formula	case	functional	remark	highest filled level relative to the wurtzite film's (aligned at the anions) [eV]	lowest empty level relative to the wurtzite film's (aligned at the anions) [eV]
Sc-doped layered hexagonal GaN (8.33% of cation sites, layers held flat)	clamped to the wurtzite phase's (0001) plane at -1% biaxial strain, one quasi-random Ga44Sc4N48 cell	HSE06 on r2SCAN+rVV10 geometries	not checked against measurements	0.24	0.20
Y-doped layered hexagonal Al₀.₆₇Sc₀.₃₃N (8.33% of cation sites, layers held flat)	clamped to the wurtzite phase's (0001) plane at +1% biaxial strain, one quasi-random Al28Sc16Y4N48 cell	HSE06 on r2SCAN+rVV10 geometries	not checked against measurements	1.18	-0.82
B-doped layered hexagonal AlN (16.7% of cation sites, layers held flat)	clamped to the wurtzite phase's (0001) plane at -2% biaxial strain, one quasi-random Al40B8N48 cell	HSE06 on r2SCAN+rVV10 geometries	not checked against measurements	0.89	-0.65
La-doped layered hexagonal Al₀.₆₇Sc₀.₃₃N (16.7% of cation sites, layers held flat)	clamped to the wurtzite phase's (0001) plane at +2% biaxial strain, one quasi-random Al24Sc16La8N48 cell	HSE06 on r2SCAN+rVV10 geometries	not checked against measurements	0.60	-0.51